| Crystal | Space group | Method | Lowest optical phonon at the zone centre (negative if imaginary) [cm⁻¹] |
|---|---|---|---|
| Cd<sub>2</sub>HgZn<sub>2</sub>S<sub>5</sub> | Cm | GGA-PBEsol | 29.25 |
| RuCo<sub>2</sub>Ni | R3m | GGA-PBEsol | 107.8 |
| Ge<sub>5</sub>S<sub>2</sub>Se<sub>2</sub>Te | Cm | GGA-PBEsol | 43.24 |
| Cd4HgTe5 | Cm | GGA-PBEsol | 24.45 |
| SrLa<sub>2</sub>S<sub>2</sub>F<sub>4</sub> | I4/mmm | GGA-PBEsol | 72.32 |
| IrInO<sub>4</sub> | I4<sub>1</sub>md | MACE-MPA-0 (machine-learned potential) | 85.27 |
| Ag<sub>5</sub>SnSe<sub>6</sub> | C2/m | PET-OMat-S (machine-learned potential) | 47.43 |
| ZrMo<sub>2</sub>SiC<sub>4</sub> | P3m1 | PET-OMat-S (machine-learned potential) | 87.46 |
| Ca<sub>4</sub>AuAgN<sub>2</sub> | Amm2 | GGA-PBEsol | 47.74 |
| YNbSn | P4/nmm | GGA-PBEsol | 82.96 |
| Sc<sub>5</sub>ZrRu<sub>6</sub> | Immm | GGA-PBEsol | 119.4 |
| Sc<sub>4</sub>Co<sub>2</sub>Cu | R-3m | MACE-MPA-0 (machine-learned potential) | 95.37 |
| La<sub>3</sub>ZnIn<sub>2</sub> | P-3m1 | MACE-MPA-0 (machine-learned potential) | 34.78 |
| Co<sub>5</sub>Ga<sub>4</sub>Al | P4/mmm | PET-OMat-S (machine-learned potential) | 79.18 |
| CaZnGa<sub>3</sub> | I-4m2 | GGA-PBEsol | 60.88 |
| Hf<sub>5</sub>NbRu<sub>4</sub> | P4/mmm | PET-OMAD-S (machine-learned potential) | 45.88 |
| Nb<sub>2</sub>Sn<sub>3</sub>S<sub>10</sub> | C2/m | PET-MAD-S 1.6+D3(BJ) (machine-learned potential) | 37.20 |
| Nb<sub>8</sub>W | I4/mmm | PET-OMAD-S (machine-learned potential) | 100.3 |
| Sr6RhGa2 | P-62m | PET-OMAD-S (machine-learned potential) | -25.87 |
| Co<sub>5</sub>Pd<sub>3</sub> | R3m | MACE-MPA-0 (machine-learned potential) | 43.79 |
| ZnInF6 | R-3 | GGA-PBEsol | 95.02 |
| Fe<sub>2</sub>Co<sub>2</sub>Ni | I4mm | EAM (force field) | 120.4 |
| SnPt<sub>2</sub>O<sub>6</sub> | C2/m | rVV10 | 69.82 |
| Sc2Pd2Ga | Immm | GGA-PBEsol | 60.66 |